With PBE+D3(BJ), we obtain for Hf3S3Te2Se (P31m) (-1% uniaxial strain along [11-20]) a length of lattice vector a of 6.424 angstrom, a lattice parameter c of 6.193 angstrom, a density of 7.291 g/cc, a mean NN distance of 2.617 angstrom, a shortest S–neighbor distance in the first coordination shell of 2.522 angstrom and a longest S bond length in the first coordination shell of 2.539 angstrom. Calculations on Cs2PdF6 (Fm-3m, no. 225) (-2% [111] uniaxial strain) with PBEsol yield a strain energy E_s of 0.591 meV per atom and a uniaxial stress (tension positive) of -0.393 GPa.